Calculated properties

Compound  Functional  Result  measured
F-43m ZnTe(110) on Pm-3m BaZrO3(110)  r²SCAN+rVV10 with HSE06 band edges  VBO (ZnTe relative to BaZrO3) 3.19 eV; CBO (ZnTe relative to BaZrO3) 0.549 eV  -
Fm-3m Xe(100) on I23 Bi12GeO20(100)  r²SCAN+rVV10 with HSE06 band edges  VBO (Xe relative to Bi12GeO20) -1.47 eV; CBO (Xe relative to Bi12GeO20) 2.12 eV  -
barium hexafluorosilicate (11-20) (R-3m)/rubidium hexachloroplatinate (111) (Fm-3m) interface  r²SCAN+rVV10 with HSE06 band edges  VBO (BaSiF6 relative to Rb2PtCl6) -2.66 eV; CBO (BaSiF6 relative to Rb2PtCl6) 4.64 eV  -
zirconium diselenide (0001) (P-3m1)/calcium orthostannate (010) (Pbam) interface  r²SCAN+rVV10 with HSE06 band edges  VBO (ZrSe2 relative to Ca2SnO4) 1.31 eV; CBO (ZrSe2 relative to Ca2SnO4) -2.32 eV  -
Fm-3m NaCl(100) on Fm-3m MnSe(100)  r²SCAN+rVV10 with HSE06 band edges  VBO (NaCl relative to MnSe) -3.87 eV; CBO (NaCl relative to MnSe) 0.623 eV  -
calcium magnesium nitride (0001) (P-3m1)/Ca4As2O(001) (I4/mmm) interface  r²SCAN+rVV10 with HSE06 band edges  VBO (CaMg2N2 relative to Ca4As2O) -0.675 eV; CBO (CaMg2N2 relative to Ca4As2O) 0.772 eV  -
sodium chloride (100) (Fm-3m)/digallium pentatelluride (101) (I4/m) interface  r²SCAN+rVV10 with HSE06 band edges  VBO (NaCl relative to Ga2Te5) -2.19 eV; CBO (NaCl relative to Ga2Te5) 3.00 eV  -
hafnium oxide (11-1) (P21/c)/tantalum oxynitride (11-1) (P21/c) interface  r²SCAN+rVV10 with HSE06 band edges  VBO (HfO2 relative to TaON) -1.09 eV; CBO (HfO2 relative to TaON) 1.50 eV  -
alumina(01-12) (R-3c)/lithium zinc nitride (100) (F-43m) interface, lattice match 2  r²SCAN+rVV10 with HSE06 band edges  VBO (Al2O3 relative to LiZnN) -2.55 eV; CBO (Al2O3 relative to LiZnN) 3.75 eV  -
F-43m CdS(110) on Ama2 Sr2SnS4(010)  r²SCAN+rVV10 with HSE06 band edges  VBO (CdS relative to Sr2SnS4) -0.178 eV; CBO (CdS relative to Sr2SnS4) -1.65 eV  -
barium selenide (100) (Fm-3m)/calcium peroxide (001) (I4/mmm) interface  r²SCAN+rVV10 with HSE06 band edges  VBO (BaSe relative to CaO2) 1.70 eV; CBO (BaSe relative to CaO2) -0.745 eV  -
gallium selenide (0001) (P-6m2)/BaPdS2(010) (Cmcm) interface, lattice match 2  r²SCAN+rVV10 with HSE06 band edges  VBO (GaSe relative to BaPdS2) -0.720 eV; CBO (GaSe relative to BaPdS2) -0.142 eV  -
F-43m CdS(110) on F-43m NbRuSb(110)  r²SCAN+rVV10 with HSE06 band edges  VBO (CdS relative to NbRuSb) -1.54 eV; CBO (CdS relative to NbRuSb) -0.420 eV  -
Pnma YScO3(100) on C2/c Y2MoO6(010)  r²SCAN+rVV10 with HSE06 band edges  VBO (YScO3 relative to Y2MoO6) 0.117 eV; CBO (YScO3 relative to Y2MoO6) 3.09 eV  -
tetraindium tritelluride (100) (Pnnm)/magnesium telluride (10-10) (P63mc) interface  r²SCAN+rVV10 with HSE06 band edges  VBO (In4Te3 relative to MgTe) 1.31 eV; CBO (In4Te3 relative to MgTe) -1.34 eV  -
P63mc GaN(10-10) on I41/amd TaBO4(110)  r²SCAN+rVV10 with HSE06 band edges  VBO (GaN relative to TaBO4) 2.88 eV; CBO (GaN relative to TaBO4) 0.787 eV  -
zinc indium selenide (100) (I-4)/copper cadmium tin sulfide (001) (I-42m) interface  r²SCAN+rVV10 with HSE06 band edges  VBO (ZnIn2Se4 relative to Cu2CdSnS4) -1.65 eV; CBO (ZnIn2Se4 relative to Cu2CdSnS4) -0.903 eV  -
cadmium selenide (110) (F-43m)/tin selenide (010) (Cmcm) interface, lattice match 2  r²SCAN+rVV10 with HSE06 band edges  VBO (CdSe relative to SnSe) -1.36 eV; CBO (CdSe relative to SnSe) -0.462 eV  -
InGaP2(112) (P-4m2) [zincblende (110)]/lanthanum zirconate (110) (Fd-3m) interface  r²SCAN+rVV10 with HSE06 band edges  VBO (InGaP2 relative to La2Zr2O7) 2.80 eV; CBO (InGaP2 relative to La2Zr2O7) -0.963 eV  -
potassium zinc fluoride (110) (Pm-3m)/zinc chromite (110) (Fd-3m) interface, lattice match 2  r²SCAN+rVV10 with HSE06 band edges  VBO (KZnF3 relative to ZnCr2O4) -2.69 eV; CBO (KZnF3 relative to ZnCr2O4) -0.568 eV  -
silicon(100) (Fd-3m)/hafnium oxide (100) (P42/nmc) interface, lattice match 2  r²SCAN+rVV10 with HSE06 band edges  VBO (Si relative to HfO2) 3.79 eV; CBO (Si relative to HfO2) -1.40 eV  the interface of Si with HfO2: valence band offset = 3.1 eV (Si's edge is the higher, film, XPS), conduction band offset = 1.91 eV (HfO2's edge is the higher, film, on Si(100), from measured gap and valence offset with Si gap 1.12 eV, XPS)
zirconium silicate (100) (I41/amd)/palladium thiophosphate (0001) (P-3m1) interface  r²SCAN+rVV10 with HSE06 band edges  VBO (ZrSiO4 relative to Pd3P2S8) -0.885 eV; CBO (ZrSiO4 relative to Pd3P2S8) 3.08 eV  -
boron nitride (0001) (P63/mmc)/CaMg2As2(0001) (P-3m1) interface  r²SCAN+rVV10 with HSE06 band edges  VBO (BN relative to CaMg2As2) -3.55 eV; CBO (BN relative to CaMg2As2) 0.122 eV  -
P-3m1 SnS2(0001) on Fm-3m HfO2(111), fit 2  r²SCAN+rVV10 with HSE06 band edges  VBO (SnS2 relative to HfO2) 0.599 eV; CBO (SnS2 relative to HfO2) -2.55 eV  -